HSE06 run on β-Si3N4 (P63/m, hexagonal), Al-Si pair (AlSi–SiN), 3-fold Si-coordinated N site, mean distance 1.73 Å, total magnetic moment 1 μB for q = +1 and 0 μB for q = 0 (remark: one charge is never the lowest (negative U); the pair isn't bound at some charges; such values missed their lab check) finished: relaxation energy in charge state +1, from the equilibrium geometry of charge state 0 = 0.88 eV, dimensionless Huang–Rhys coupling constant S for the defect relaxing in charge state +1 from its charge 0 geometry = 20, effective phonon frequency ħΩ for charge state +1 in the +1/0 configuration coordinate diagram = 35 meV, relaxation energy in charge state 0, from the equilibrium geometry of charge state +1 = 1.10 eV, dimensionless Huang–Rhys coupling constant S for the defect relaxing in charge state 0 from its charge +1 geometry = 20, effective phonon frequency ħΩ for charge state 0 in the +1/0 configuration coordinate diagram = 49 meV
r2SCAN run on nonpolar layered hexagonal AlN in which the layers are held flat, magnesium substitutes for 6.25% of the cations and 2.08% of the nitrogen sites are left empty to compensate, no applied stress, one SQS realization with cell contents Al45Mg3N47 (remark: not checked against measurements) finished: lattice parameter a = 3.320 Å, cell length c = 4.137 Å
RPBE//rev-vdW-DF2 run on reaction CoCp(CO)2* → Co(cyclo[CCHCHCHCH])(CO)2* + H* on Co/Si-terminated CoSi(100) precovered with 6.4 Cl per nm², surface cell area 1.56 nm² finished: transition-state energy relative to that on the clean surface, both referenced to the gas phase = 2.41 eV
HSE06//r²SCAN+rVV10 run on chlorine-modified amorphous InGaZnO4 (bare starting surface, 7.7 substitutions/nm², each replacing one O with 2 Cl), 1.16 nm² surface cell (remark: a rebuilt layer, which a real surface needn't reach; one patch of a glass that a learned potential made) finished: ΔE_vac vs. the unmodified surface (referenced to the potential deep in the slab) = 1.92 eV
HSE06 run on alpha-quartz SiO2 (P3221), Al on Si's site next to interstitial Li, charge -1, spin 1/2, about C1 symmetry, nucleus: Si with 4 O at 1.63 to 1.70 Å and 1 Li at 2.62 Å, 2.65 Å from the atom with the most spin (remark: this charge is never the stable one) finished: Voronoi spin population of the atom = 0.188 electrons, integrated s spin density inside the atomic PAW sphere = 0.011 electrons, PAW-sphere p spin population of the atom = 0.028 electrons, Nd↑ − Nd↓ in the atom's PAW sphere = 0.020 electrons
optB88-vdW//rev-vdW-DF2 run on AlHCl2 adsorbed on Al-terminated Ni2Al3(10-11) (remark: the same calculation in rev-vdW-DF2 missed its lab check on binding energies) finished: harmonic ΔG_ads at 200 °C, 10 Pa = -1.17 eV, harmonic ΔG_ads at 300 °C, 10 Pa = -0.91 eV, harmonic ΔG_ads at 400 °C, 10 Pa = -0.66 eV
HSE06 on r²SCAN geometries run on amorphous In-Zn oxide (In:Zn = 1:2), Zn atom (bonded to 4 O; 1.84 Å from the defect) at an O vacancy (charge +2; the missing O was bonded to 1 In and 3 Zn; nearest metals Zn at 1.8 Å, In at 2.5 Å, Zn at 2.5 Å, Zn at 2.6 Å and In at 3.3 Å) (remark: such values missed their lab check; a learned potential made the glass; includes a lasting rearrangement of the glass) finished: ⁶⁷Zn C_Q = 23.3 MHz
r²SCAN+rVV10 run on (2×1) Ge(100) with one hydrogen atom chemisorbed on each atom of the surface dimers, etch step (*Ge)2(*GeH)Ge• + C2F6(g) → (*Ge)2(*GeH)GeF + CF3(CF2)(g) (the dangling bond taking F from C2F6), 1.28 nm² surface cell finished: length of the newly formed Ge–F bond in the product = 1.77 Å
r²SCAN on r²SCAN+rVV10 geometries run on hydroxylated wurtzite ZnO(0001) (5.6 bridging OH/nm²), O atom (in C2H7O3Sn; bonded to C and Sn, and to Zn of the surface) of the adsorbed product of the step O-Sn(OMe)3* + H2O → O-Sn(OH)(OMe)2* + MeOH (earlier: Sn(OMe)4 monomer binds at O-H and loses OMe as MeOH), adsorption density 0.92 nm⁻² (remark: the slab has an unscreened polarization field; the product may have lower forms) finished: ground-state q_Bader(O) = -1.22 e, QTAIM charge of O in the presence of the core hole, including the hole's charge = -0.73 e, ΔN_Bader of the adsorbate (core-hole state minus ground state, overestimates charge transfer) = 0.26
r²SCAN-D4//ωB97X-D3(BJ) run on gaseous PtCp2, name: bis(cyclopentadienyl)platinum (remark: not checked against measurements) finished: vertical ionization energy = 6.55 eV, vertical electron affinity = 0.22 eV, adiabatic electron affinity (anion optimises to a rearranged structure) = 1.29 eV, vertical detachment energy of the rearranged anion = 1.74 eV
RPBE run on a single Y adatom on Ta(110) (remark: the same calculation in r2SCAN+rVV10 missed its lab check on metal adatoms) finished: atomic adsorption energy with respect to the isolated atom (negative means binding) = -4.362 eV
r²SCAN+rVV10 on rescaled rev-vdW-DF2 geometries run on layer of atomic fluorine on the (111) surface of molybdenum, 9.7 × 10¹⁴ F atoms/cm² (remark: the same calculation in rev-vdW-DF2 missed its lab check on pure metals) finished: integral adsorption energy per F atom relative to gaseous HF − ½ H2, negative if exothermic = -1.55 eV